DFT results

amorphous InGaZnO4, O atom (bonded to 1 Ga and 2 Zn; to 1 Ga and 3 Zn without the defect; 3.01 Å from the defect) at interstitial H (charge +1; as a hydroxyl; nearest metals Ga at 2.3 Å, Zn at 2.4 Å, Zn at 2.6 Å, In at 2.8 Å and In at 2.8 Å) / DFT (r2SCAN) (remark: such values missed their lab check; a learned potential made the glass; includes a lasting rearrangement of the glass) / ¹⁷O C_Q: 5.31 MHz / asymmetry parameter η of the electric field gradient tensor: 0.86